DFT results

Task: estimate the r2SCAN+rVV10 result for NaUCl6 [P-31c] (remark: the magnetic order is undecided).
Answer: maximum local magnetic moment 1.09 μB, net magnetization 0.05 T and ferromagnetic stabilization energy relative to the lowest competing magnetic order 0.0 meV per magnetic atom

Q: What does r2SCAN+rVV10 give for Pd$_{3}$S [Cmcm]?
A: The magnetic moment per atom is 0.00 Bohr magnetons per atom.

Q: What does r2SCAN+rVV10 give for the (001) face of Ge$_{3}$SbTe$_{5}$Tl [Cm]?
A: The surface energy is 0.30 J/m2.

Q: What does r2SCAN+rVV10 give for the neutral Y vacancy in ClH$_{2}$S$_{2}$Y [P2$_{1}$/m] (Y-rich growth conditions)?
A: The defect formation enthalpy ΔH$_{f}$ is 8.37 eV.